{"compound": "monoclinic bismuth telluride Bi4Te", "space_group": "Cm, no. 8", "method": "HSE06, intrinsic part, bands filled at 300 K", "HSE06 SHC [ħ/e S/cm]": 599, "collinear spin Hall conductivity from HSE06 with spins parallel to the spin current [ħ/e S/cm]": 365}